Computed values

compound, space group, system, method, remark, result
(100) Ta2Co2Al surface, P4/mbm, 10.2 Å film, PBEsol, -, electronic DOS in a window of about ±0.2 eV centered on the Fermi energy 0.795 states/eV per atom
(010) La3Pd3Ge surface, Imm2, 4.3 Å film, r²SCAN, -, electronic DOS in a window of about ±0.2 eV centered on the Fermi energy 0.799 states/eV per atom
Ta2RuCoSi2, R-3m, "(11-20) surface, 3.9 Å film", r²SCAN, -, electronic DOS in a window of about ±0.2 eV centered on the Fermi energy 0.968 states/eV per atom
(010) MnFe4PtNi2 surface, Cm, 4.1 Å film, PBEsol, -, electronic DOS in a window of about ±0.2 eV centered on the Fermi energy 1.019 states/eV per atom; degree of spin polarisation around E_F -44.27 %; maximum local spin moment 3.984 Bohr magnetons
(100) MgAg3ZnGa surface, P21/m, 14.8 Å film, WC, doubtful, electronic DOS in a window of about ±0.2 eV centered on the Fermi energy 0.359 states/eV per atom
(11-20) PdCu2Sn2 surface, P-6m2, 6.6 Å film, optB88-vdW, -, electronic DOS in a window of about ±0.2 eV centered on the Fermi energy 0.482 states/eV per atom
(110) V3Mn surface, Fm-3m, 4.1 Å film, r²SCAN, -, electronic DOS in a window of about ±0.2 eV centered on the Fermi energy 1.209 states/eV per atom
TiRu6Si5, Cmmm, "(010) surface, 18.7 Å film", vdW-DF3-opt1, -, electronic DOS in a window of about ±0.2 eV centered on the Fermi energy 0.292 states/eV per atom
NbSn3S8, C2/m, "2D slab, 2 layers", r²SCAN, "doubtful: the cells may differ in a second way, such as a distortion that only some of them made, so their differences needn't come from the stated change", electronic DOS in a window of about ±0.2 eV centered on the Fermi energy 0.177 states/eV per atom
Ti5Rh4Pt, P4/mmm, -, r²SCAN, -, electronic DOS in a window of about ±0.2 eV centered on the Fermi energy 1.072 states/eV per atom
Nb5Ir4Rh, P4/mmm, "(101) surface, 11.2 Å film", r²SCAN, -, electronic DOS in a window of about ±0.2 eV centered on the Fermi energy 0.752 states/eV per atom
TiFe2In, P4/mmm, -, r²SCAN, doubtful, electronic DOS in a window of about ±0.2 eV centered on the Fermi energy 0.798 states/eV per atom; mean carrier speed at the Fermi energy 2.720 10⁵ m/s; degree of spin polarisation around E_F -39.45 %; maximum local spin moment 2.245 Bohr magnetons
(10-11) anti-CdCl2-type Y2C surface, -, 12.2 Å film, WC, -, electronic DOS in a window of about ±0.2 eV centered on the Fermi energy 1.018 states/eV per atom
VNiSi, Pnma, "(010) surface, 7.0 Å film", PBEsol, -, electronic DOS in a window of about ±0.2 eV centered on the Fermi energy 0.818 states/eV per atom; degree of spin polarisation around E_F 20.71 %; maximum local spin moment 1.311 Bohr magnetons
(11-20) V2AlN surface, P63/mmc, 7.1 Å film, r²SCAN, -, electronic DOS in a window of about ±0.2 eV centered on the Fermi energy 0.736 states/eV per atom
Li2CaAg2As2, R-3m, -, r²SCAN-L, -, electronic DOS in a window of about ±0.2 eV centered on the Fermi energy 0.078 states/eV per atom
(101) Sc5PdGa4 surface, P4/mmm, 13.0 Å film, r²SCAN, -, electronic DOS in a window of about ±0.2 eV centered on the Fermi energy 0.604 states/eV per atom
half-Heusler YbPdBi, -, -, v2-sregTM, -, electronic DOS in a window of about ±0.2 eV centered on the Fermi energy 0.755 states/eV per atom; mean carrier speed at the Fermi energy 4.407 10⁵ m/s
(11-20) HgSbAs surface, P3m1, 21.8 Å film, r²SCAN, -, electronic DOS in a window of about ±0.2 eV centered on the Fermi energy 0.183 states/eV per atom
(0001) FeRh4Si2 surface, R-3m, 13.3 Å film, HSE06, -, electronic DOS in a window of about ±0.2 eV centered on the Fermi energy 0.240 states/eV per atom; degree of spin polarisation around E_F -12.34 %; maximum local spin moment 3.595 Bohr magnetons
LaAuSi, P-6m2, -, MS1, -, electronic DOS in a window of about ±0.2 eV centered on the Fermi energy 0.655 states/eV per atom; mean carrier speed at the Fermi energy 3.022 10⁵ m/s
(110) HfZr3VN5 surface, I4mm, 6.7 Å film, HSE06, not the ground state, electronic DOS in a window of about ±0.2 eV centered on the Fermi energy 0.164 states/eV per atom; degree of spin polarisation around E_F -10.07 %; maximum local spin moment 1.903 Bohr magnetons
TaTe2, P-6m2, "2D slab, 2 layers", LDA, -, electronic DOS in a window of about ±0.2 eV centered on the Fermi energy 0.925 states/eV per atom
(110) BaSrAl2 surface, Cmcm, 8.8 Å film, LDA, -, electronic DOS in a window of about ±0.2 eV centered on the Fermi energy 1.065 states/eV per atom